Simulation summary

Na<sub>2</sub>Ga<sub>2</sub>S<sub>3</sub> (#12)
functional: r2SCAN+rVV10
G: 27 GPa
Young's modulus E: 65 GPa